{"formula": "a-HfO2 with F coverage of 6.7 nm⁻²", "case": "surface Hf atom (bonded to 6 O, and to O of the adsorbate; 4.0 Å below the adsorbate-free surface's top heavy atom) beside intact adsorbed acetylacetone (enol), coverage = 0.84/nm2", "xc": "r2SCAN ΔSCF on r2SCAN+rVV10 geometries", "remark": "its lab check passed, but had no case like this; one small patch, and a learned potential made the glass; the surface is metastable, as it has a lower form; its calibration, in a metal, may not carry over; less sure for a transition metal in a compound", "Hf 4f7/2 binding energy (referenced to the vacuum level of the adsorbate-free surface, calibrated to one measured line) [eV]": 21.93}